Formula, Symmetry, Functional, Mean distance between the nickel site and the 5 closest atoms [angstrom]
LuScNi4O8, C2/m, PBEsol, 1.913